Simulation summary

r2SCAN ΔSCF on r2SCAN+rVV10 geometries run on bare Ta(110), Cl atom (bonded to Mo) of intact adsorbed MoCl5, coverage 0.81 per nm² (remark: not checked against measurements; at best metastable, as a reacted form is lower) finished: initial-state part of the Cl 2p3/2 shift (relative to Cl bonded to H in gaseous HCl, after adding the adsorbate-free surface's work function) = -1.39 eV
r2SCAN ΔSCF on r2SCAN+rVV10 geometries run on clean cubic TaN(100) in a distorted geometry, Cl atom (bonded to Si) of intact adsorbed Si2Cl6, 0.65 nm⁻² coverage (remark: not checked against measurements; the thin slab distorts; the surface is metastable, as it has a lower form; partly dissociated, with a bond stretched by over 18%; the slab is probably too thin, so it may be 0.4 eV off) finished: initial-state part of the Cl 2p3/2 shift (relative to Cl bonded to Si in gaseous Si2Cl6, after adding the adsorbate-free surface's work function) = -1.31 eV
r2SCAN ΔSCF on r2SCAN+rVV10 geometries run on α-cristobalite SiO2(101) with 4.9 single silanols per nm², Cl atom (in C6H18Cl2GeSbSi2; bonded to Ge; accepting an H bond from O; one of 2 alike) of the adsorbed product of the step O-GeCl3* + Sb(SiMe3)3 → O-GeCl2(Sb(SiMe3)2)* + SiMe3Cl (earlier: GeCl4 binds at O-H and loses Cl as HCl), coverage 0.61 per nm² (remark: not checked against measurements; the product may have lower forms) finished: initial-state part of the Cl 2p3/2 shift (relative to Cl bonded to Ge in gaseous GeCl4) = -0.32 eV
r2SCAN ΔSCF on r2SCAN+rVV10 geometries run on bare Ir(111), Cl atom (bonded to W) of intact adsorbed WOCl4, coverage 0.98 per nm² (remark: not checked against measurements; partly dissociated, with a bond stretched by over 18%; at best metastable, as a reacted form is lower) finished: initial-state part of the Cl 2p3/2 shift (relative to Cl bonded to W in gaseous WOCl4, after adding the adsorbate-free surface's work function) = -0.36 eV
r2SCAN ΔSCF on r2SCAN+rVV10 geometries run on bare hexagonal La2O3(0001), Cl atom (bonded to 3 La of the surface) of reacted SiCl4 (split into Cl3Si (on La and O) and Cl (on La)), coverage 0.83 per nm² (remark: not checked against measurements; other products may be lower) finished: initial-state part of the Cl 2p3/2 shift (relative to Cl bonded to Si in gaseous SiCl4) = -2.84 eV
r2SCAN ΔSCF on r2SCAN+rVV10 geometries run on clean β-Si3N4(0001) surface, Cl atom (bonded to Ta; Cl-Ta 2.30 Å) of intact adsorbed TaCl5, 0.67 nm⁻² coverage (remark: not checked against measurements; the surface is metastable, as it has a lower form; partly dissociated, with a bond stretched by over 18%) finished: initial-state part of the Cl 2p3/2 shift (relative to Cl bonded to Ta in gaseous TaCl5, a mean over 5 such atoms) = 0.54 eV
r2SCAN ΔSCF on r2SCAN+rVV10 geometries run on bare α-Al2O3(0001), Cl atom (bonded to W; Cl-W 2.29 Å) of intact adsorbed WOCl4, coverage 0.73 per nm² (remark: not checked against measurements; partly dissociated, with a bond stretched by over 18%; at best metastable, as a reacted form is lower; a bond of the surface opens) finished: initial-state part of the Cl 2p3/2 shift (relative to Cl bonded to W in gaseous WOCl4) = -0.50 eV